Computed values

With DFT-PBEsol, we obtain for rhombohedral TiBiFe2O6 (R3) (remark: not the ground state) an enthalpy of formation of -1.67 eV/atom.